First-principles data

ordered Ge₀.₅Si₀.₅P (No. 8), (010) slab, thickness t = 5.2 Å | PBEsol | average DOS within approximately ±0.2 eV of the Fermi level 0.493 states/eV per atom
Co₂FeSe₄ (No. 12), (001) slab, thickness t = 16.1 Å | PBE | average DOS within approximately ±0.2 eV of the Fermi level 0.780 states/eV per atom | near-E_F spin polarization -17.52 % | largest local magnetic moment (spin contribution) 2.352 μ_B
AlB₂MnV (No. 38), (010) slab, thickness t = 7.3 Å | PBEsol (remark: doubtful) | average DOS within approximately ±0.2 eV of the Fermi level 0.868 states/eV per atom
MoFeAl6 (C2/m), (010) surface, 3.6 Å film | PBEsol (remark: doubtful) | average DOS within approximately ±0.2 eV of the Fermi level 0.764 states/eV per atom
Mo₂N (No. 166), (11-20) slab, thickness t = 4.3 Å | PBEsol | average DOS within approximately ±0.2 eV of the Fermi level 0.850 states/eV per atom
AuPb₄Rh (No. 97), (100) slab, thickness t = 10.7 Å | PBEsol | average DOS within approximately ±0.2 eV of the Fermi level 0.582 states/eV per atom
ordered W₀.₂₅Mo₀.₇₅ (No. 166), (0001) slab, thickness t = 5.4 Å | LDA | average DOS within approximately ±0.2 eV of the Fermi level 1.210 states/eV per atom
EuO (Fm-3m) | PBEsol (remark: doubtful) | average DOS within approximately ±0.2 eV of the Fermi level 0.771 states/eV per atom | near-E_F spin polarization 82.52 %
CuAu-type InMg, (110) slab, thickness t = 13.9 Å | LDA | average DOS within approximately ±0.2 eV of the Fermi level 0.451 states/eV per atom
In, film with its surfaces parallel to the (110) planes, approximately 13 Å thick, with Ta on the outermost In sites | PBEsol | average DOS within approximately ±0.2 eV of the Fermi level 1.697 states/eV per atom
ordered NbAs₀.₅P₀.₅ (No. 44), (010) slab, thickness t = 5.1 Å | LDA | average DOS within approximately ±0.2 eV of the Fermi level 0.917 states/eV per atom
CoGa₃ (No. 136), (100) slab, thickness t = 12.5 Å | LDA | average DOS within approximately ±0.2 eV of the Fermi level 0.550 states/eV per atom
Li2ZnSi3 (P3m1) | optB86b-vdW | average DOS within approximately ±0.2 eV of the Fermi level 0.198 states/eV per atom
CoP (Pnma) | PBE | average DOS within approximately ±0.2 eV of the Fermi level 0.509 states/eV per atom
Pt2GaSb (Pmn21), (100) surface, 7.6 Å film | WC | average DOS within approximately ±0.2 eV of the Fermi level 0.387 states/eV per atom
Ru2PtNi (Cm), (010) surface, 4.0 Å film | LDA | average DOS within approximately ±0.2 eV of the Fermi level 1.784 states/eV per atom
1T-CrTe₂ (No. 164), freestanding sheet, 4-layer stack | RPBE | average DOS within approximately ±0.2 eV of the Fermi level 0.523 states/eV per atom | near-E_F spin polarization 48.51 % | largest local magnetic moment (spin contribution) 2.604 μ_B
PbS₂Ta (No. 194), (11-20) slab, thickness t = 5.1 Å | r2SCAN+SOC (remark: doubtful) | average DOS within approximately ±0.2 eV of the Fermi level 0.286 states/eV per atom
N₃Ta₂Ti (No. 139) | r2SCAN | average DOS within approximately ±0.2 eV of the Fermi level 0.412 states/eV per atom
CCr₂ (No. 164), (10-10) slab, thickness t = 12.1 Å | PBE (remark: doubtful) | average DOS within approximately ±0.2 eV of the Fermi level 0.933 states/eV per atom
NiPdSi₂ (No. 26), (010) slab, thickness t = 11.7 Å | PBEsol | average DOS within approximately ±0.2 eV of the Fermi level 0.478 states/eV per atom
AlMo₂N₄W (No. 8), (010) slab, thickness t = 7.7 Å | PBE | average DOS within approximately ±0.2 eV of the Fermi level 0.431 states/eV per atom
B2 AlCo | PBEsol | average DOS within approximately ±0.2 eV of the Fermi level 0.407 states/eV per atom | average Fermi velocity 2.911 10⁵ m/s
TaWMo2Si8 (Cmm2), (010) surface, 3.9 Å film | PBEsol | average DOS within approximately ±0.2 eV of the Fermi level 1.120 states/eV per atom